| compound | space group | system | method | remark | result |
|---|---|---|---|---|---|
| aqueous cleavage of the Ge-Ge bond of GeH3-GeH3 (a cluster model of germanium) by water (helped by H3PO4) | - | 3 further explicit waters, etchant at 1 mol/L, an alternative to the lowest path found, direct path with no adduct | PBE0-D3(BJ)/SMD//B3LYP-D4 | this method missed its lab check; ωB97M-V's barriers for Ge and SiGe are far above those from measured etch rates | Gibbs free energy barrier at 25 °C (largest rise from the reactants or any preceding minimum) 180.0 kJ mol⁻¹ |
| TiN | Fm-3m | C migration by the interstitial mechanism, at rest C takes a site of N and pushes that atom out | RPBE on rescaled r²SCAN geometries | not checked against measurements; a lower path may have been missed | 3D migration energy barrier E_m without zero-point correction 1.71 eV; energy barrier to diffusion in 3D with zero-point vibrational energy from r2SCAN 1.69 eV |
| amorphous oxide of In and Ga in the atomic ratio 1:2 | - | O atom (bonded to 3 Ga at 1.85 to 1.92 Å), defect-free, quenched sample 4 | r2SCAN | such values missed their lab check; a learned potential made the glass | electric quadrupole coupling constant C_Q of the O-17 nucleus 6.55 MHz; electric field gradient asymmetry parameter 0.16 |
| unsupported 8-cation-layer (101) slab cleaved from ferroelectric o-ZrO2 (Pca21) | - | polar axis c, at -1.5% biaxial strain, with 1 × (OH⁻ added on the positive face and H⁺ added on the negative face) per 36 Å² cell | one-shot HSE06 on r²SCAN+rVV10 orbitals and geometries | not checked against measurements; the bare film is only metastable | reaction energy ΔE per +/− charge pair deposited on the surfaces of the adsorbate-free slab, with H2O as reactant (negative if downhill) -3.144 eV |
| *MoO2Cl2 → *MoOCl2 + *O on CO*-precovered Mo(110), 7.1 CO* nm⁻² | - | 1.12 nm² cell | r²SCAN+rVV10//rev-vdW-DF2 | the same calculation in rev-vdW-DF2 missed its lab check on clean surfaces' barriers | E_TS − E(gas-phase reactant) -3.86 eV; E_TS(covered) − E_TS(clean), both relative to the gas phase 1.35 eV |
| α-quartz GeO2 | P3121, no. 152 | N-on-O substitution, net spin 1 μB at charge 0 and 0 μB at charge -1 | HSE06 | such barriers missed their lab check, and real ones can be far lower | classical electron-capture energy barrier from the crossing of the configuration-coordinate curves, initial charge 0 0.17 eV; electron capture barrier from Marcus theory (initial charge state 0) 0.18 eV; ΔE_b for hole capture, q = -1 (classical, from potential energy curves along the configuration coordinate) 1.50 eV; nonradiative hole capture barrier in the Marcus approximation, charge state -1 before capture 1.25 eV |
| layered hexagonal (held flat) AlN with Hf on 6.25% of the cation sites and compensating vacancies on 2.08% of the cation sites | - | clamped to the wurtzite phase's (0001) plane at +3% biaxial strain, one quasi-random Al44Hf3N48 cell | LDA | not checked against measurements | energy relative to the wurtzite film 132.4 meV per formula unit |
| a single Sb adatom on Rh(111) | - | unreacted with the surface | PBEsol | the same calculation in r2SCAN+rVV10 missed its lab check | energy released on adsorbing a free atom from vacuum (positive if exothermic) 5.00 eV |
| amorphous HfO2 with 6.7 OH per nm² | - | surface O atom (bonded to 3 Hf; 3.9 Å below the adsorbate-free surface's top heavy atom) beside reacted SiH3Cl (split into SiH3 (on O) and Cl (on Hf)), coverage 0.84 per nm² | r²SCAN+rVV10 | one small patch, and a learned potential made the glass; other products may be lower | shortest O-Hf bond distance 2.00 Å; largest bonded O–Hf distance 2.15 Å |
| (Zn, Hf) co-doped layered hexagonal Al0.75Sc0.25N with 4.17% Zn and 4.17% Hf on the cation sites, layers held flat | - | stress-free, one quasi-random Al32Sc12Hf2Zn2N48 cell | r²SCAN+rVV10 | not checked against measurements | lattice parameter a 3.419 Å; unit-cell parameter c 4.295 Å |
| silanol-terminated alpha-quartz SiO2(0001) (9.7 OH nm⁻², all geminal) | - | ordered monolayer of the aminosilane C11H19NSi (O-H* + R-SiMe2(NMe2) → O-SiMe2R* + HNMe2, R = benzyl) | BEEF-vdW on rev-vdW-DF2 geometries | this kind of calculation missed its lab check | surface coverage that minimizes the energy per molecule (out of 1.95, 2.44 and 3.25) 1.95 molecules/nm² |
| (100) surface of Si0.5Ge0.5 with each dimer capped by OH at silicon and H at germanium, the groups alternating sides along the row | - | C atom (in C2H5; bonded to 3 H and C) of reacted AlEt3 (split into C4H11AlO (with OH from the slab, with no bond to the surface) and C2H5 (on Si)), coverage 0.82 per nm² | PBEsol ΔSCF on r²SCAN+rVV10 geometries | its lab check passed, but had no case like this; one random arrangement of the alloy; other products may be lower | binding energy E_b of the carbon 1s level with respect to the vacuum level of the surface without adsorbates (calibrated to one measured line) 289.09 eV |
| near-interface In_Hf in an a-HfO2/a-InGaZn4O7 stack | - | 0.6 Å into the amorphous HfO2 from interface 2, at a site bonded to 7 O, Fermi level at the VBM of amorphous InGaZn4O7, against tetragonal In and hcp Hf | HISS | one site in one model; not converged with the cell's size; a hybrid's energy for a metal is a doubtful reference; not checked against measurements | formation energy (q = +1) 5.92 eV; formation energy (q = 0) 8.50 eV; formation energy (q = -1) 9.83 eV |
| single Zr-for-Ru substitution 4.2 Å under the mixed Al–Ru termination of RuAl(110) | - | - | rev-vdW-DF2 | - | height h of Zr above the top atoms of the bare surface -4.11 Å; distance of Zr from the ideal lattice position 0.11 Å; r(Zr–nearest Al) 2.76 Å; r(Zr–nearest Ru) 2.79 Å; Bader charge of the zirconium atom 1.12 e; maximum relaxation distance of any host atom 0.31 Å |
| amorphous In-Ga-Zn oxide (In:Ga:Zn = 2:1:3) | - | Zn atom (bonded to 4 O; 3.38 Å from the defect) at an O vacancy (charge +2; the missing O was bonded to 1 Ga and 3 Zn; nearest metals Zn at 2.3 Å, Zn at 2.4 Å, Zn at 2.6 Å, Ga at 3.0 Å and Zn at 3.4 Å) | LAK on r²SCAN geometries | such values missed their lab check; a learned potential made the glass | ⁶⁷Zn quadrupolar coupling constant C_Q 14.2 MHz |
| hydroxyl-covered (0001) face of alpha-Al2O3 with 15.3 bridged OH groups/nm² | - | band of the bend of OH bonded to two Al and Ru (the 2nd highest in wavenumber of 3 such; one mode per cell) at the reacting site after the step O-H* + Ru(EtCp)2 → O-Ru(EtCp)* + EtCpH, 1.4 nm² cell | PBEsol | not checked against measurements; the product may have lower forms; rough, from few k-points | per-cell infrared absorption intensity summed over x and y in the surface plane 82 km/mol |
| Sn-O bond-breaking step in wet etching of a tin-oxo resist by aqueous HBr (cluster model Sn(CH3)(OH)2-OSn(OH)2CH3) | - | 3 further explicit waters, etchant at 1 mol/L, its parts already together, a path on which the metal first binds the new group | ωB97M-V/SMD//B3LYP-D4 | this method missed its lab check; includes the metal's uptake of water; the metal may hold too few waters; forms with a further bridge, which can be much lower, were left out | E_el(reactant complex) − E_el(separated reactants) -114.7 kJ mol⁻¹; electronic energy ΔE of the first TS (formation of the tin-bromine bond) with the isolated reactants as zero -108.3 kJ mol⁻¹; electronic energy change from the isolated reactants to transition state 2 (Sn-O bond dissociation) -111.2 kJ mol⁻¹; product complex (PC) electronic energy relative to infinitely separated reactants -117.4 kJ mol⁻¹ |
| 4H-SiC | - | pair made of a B-on-C substitution and a Mg-on-Si substitution, 4H polytype, charge 0, spin 1/2, on the hexagonal site of Si and the quasi-cubic site of C, about C1 symmetry, nucleus: Si with 4 C at 1.86 to 1.89 Å, 1.86 Å from the atom with the most spin, the higher in isotropic coupling's size of 2 such | PBEsol on HSE06 geometries | this charge is never the stable one | net spin within the atom's Voronoi cell 0.007 electrons |
| amorphous Al2O3 on bixbyite In2O3(001) | - | O atom (bonded to 2 Al at 1.85 to 2.01 Å and 2 In at 2.24 to 2.37 Å; 1.9 Å from the defect's centre; 0.4 Å into the amorphous Al2O3 from the interface) at an O vacancy (charge +2; 0.1 Å into the amorphous Al2O3 from the interface) in a stack | PBEsol ΔSCF on HSE06 geometries | atoms' shifts narrowly missed their lab check; one small model of the interface; includes a wider rearrangement of the stack | change in the same atom's O 1s binding energy on introducing the defect 1.78 eV; initial-state O 1s binding energy shift relative to the same atom in the defect-free structure 1.90 eV; contribution of final-state screening to the oxygen 1s XPS shift compared with the same atom without the defect -0.12 eV |
| Ni2Al3 intermetallic | P-3m1, no. 164 | vacancy-assisted Sn migration, on Al's site, paired with a vacancy of Al | optB86b-vdW on r²SCAN geometries | not checked against measurements; the host rearranges differently round the pair and the lone vacancy; in the lowest pair an atom of Ni has filled the Al vacancy and left its own site empty | vacancy–solute binding energy, positive for attraction 0.64 eV |
| antipolar o-ZrO2 (Pbca) with 3.12% anion-site C doping compensated by V_O on 3.12% of O sites | - | stress-free, Zr32C2O60 cell | r2SCAN | not checked against measurements | relative energy (polar Pca2_1 phase = 0) -3.4 meV per formula unit |
| molybdenum phosphide (MoP) | P-6m2, no. 187 | vacancy-assisted Zn migration, on Mo's site, paired with a vacancy of Mo | RPBE on r²SCAN geometries | not checked against measurements; a structure wasn't relaxed in its final electronic state; a saddle isn't fully relaxed; activation energies built on it missed their lab check | in-plane migration barrier, (001) plane 3.66 eV; upper bound on the migration barrier for three-dimensional diffusion 5.16 eV; highest saddle-point energy for solute jumps, relative to the most stable solute–vacancy pair 3.66 eV |
| am-Ga2O3 | - | Ga atom (neighbours O at 1.82, 1.85 and 1.87 Å; H at 1.54 Å; nearest metal Ga at 3.08 Å; 1.54 Å from the defect) at an O vacancy holding one H (charge +1; as H on metal; the missing O was bonded to 3 Ga; nearest metals Ga at 1.8 Å, Ga at 2.1 Å, Ga at 2.4 Å, Ga at 3.2 Å and Ga at 3.5 Å) | HSE06 ΔSCF on r²SCAN geometries | not checked against measurements; a learned potential made the glass; without the cell's charged background, about 0.2 eV higher per unit of positive charge | core-electron binding energy shift ΔCEBE of Ga 2p from the Ga mean in the defect-free film -0.02 eV |
| amorphous In-Ga-Zn oxide (In:Ga:Zn = 10:1:1) | - | O atom (bonded to 4 In; 3.77 Å from the defect) at an O vacancy with one H 2.5 Å away (charge -1; as H on metal; the missing O was bonded to 2 In and 1 Ga; the metals nearest to the vacant site are In at 1.4 Å, Ga at 1.6 Å, In at 2.2 Å, In at 3.2 Å and In at 3.5 Å) | LAK on r²SCAN geometries | such values missed their lab check; a learned potential made the glass; metals trap two of the electrons, and in HSE06 such forms are almost never as stable as charge +1 | electric quadrupole coupling constant C_Q of the O-17 nucleus 0.98 MHz |